Task: estimate the DD-RSH-CAM result for the point defect Mo(i) in orthorhombic ordered Mg0.5Zn0.5O [Pmc21] (alloy with ordered site occupancies) (remark: a lower state may be missing; the guest may have taken a host atom's site; this method missed its lab check on levels).
Answer: zero phonon line (hole capture at charge +3) 2.89 eV, relaxation energy (hole capture at charge +3) 1.66 eV, emission peak if radiative (hole capture at charge +3) 1.23 eV and emission width at 300 K (hole capture at charge +3) 0.85 eV

Q: What does HSE give for the point defect Ta(i) in cubic ordered Ga0.25Al0.75P [P-43m] (alloy with ordered site occupancies) (remark: a lower state may be missing; this method missed its lab check on levels)?
A: The zero phonon line (electron capture at charge +2) is 1.24 eV, the relaxation energy (electron capture at charge +2) is 0.19 eV, the mean phonon energy (electron capture at charge +2) is 34 meV, the lower bound on the Huang Rhys factor (electron capture at charge +2) is 5.4, the classical barrier to nonradiative capture (electron capture at charge +2) is 1.48 eV and the emission peak if radiative (electron capture at charge +2) is 1.05 eV.

Q: What does DD-RSH-CAM give for Zr on Ga's site in Ga3AlP4 [P-43m] (an ordered alloy) (remark: this method missed its lab check on levels)?
A: The zero phonon line (hole capture at charge 0) is 1.51 eV, the relaxation energy (hole capture at charge 0) is 0.11 eV, the emission peak if radiative (hole capture at charge 0) is 1.40 eV and the emission width at 300 K (hole capture at charge 0) is 0.18 eV.

Q: What does HSE give for Mn on Al's site in MgAl2O4 spinel [Fd-3m] (remark: this method missed its lab check on levels)?
A: The zero phonon line (hole capture at charge -1) is 4.15 eV, the relaxation energy (hole capture at charge -1) is 1.65 eV, the mean phonon energy (hole capture at charge -1) is 65 meV, the lower bound on the Huang Rhys factor (hole capture at charge -1) is 25.2, the classical barrier to nonradiative capture (hole capture at charge -1) is 0.95 eV and the emission peak if radiative (hole capture at charge -1) is 2.50 eV.